Y4PSb3 (space group Cmmm, No. 65) by HSE06 hybrid DFT (remark: doubtful: it includes the strain energy of another functional's geometry) => ΔH_f -1.47 eV/atom
Cu2Ga2Ge (space group P-3m1, No. 164) by DFT (PBEsol) => ΔH_f 0.03 eV/atom
Hf2WAl3 (space group R-3m, No. 166) by SG4 => ΔH_f -0.35 eV/atom
Na2AcLuTe4 (space group P2/m, No. 10) by r2SCAN meta-GGA => ΔH_f -1.56 eV/atom
NiIn2 (space group Fm-3m, No. 225), -1% (001) biaxial strain by HSE06 hybrid DFT (remark: without LO-TO splitting) => ω_max(Γ) 185 cm^-1
NbW5Ta2 (space group I4/mmm, No. 139) by DFT (PBEsol) => ΔH_f -0.09 eV/atom
Pb2SnSTe2 (space group P-3m1) by DFT (PBEsol) => mean atomic volume 29.9 Å3/atom
FeNi7 (space group Fm-3m, No. 225), same cell size and shape as FePd7 by r2SCAN+rVV10 => mean density of states in a window of roughly ±0.2 eV centred on E_F 1.151 states/eV per atom, spin polarisation near the Fermi level -67.36 %, largest on-site spin moment 3.458 μB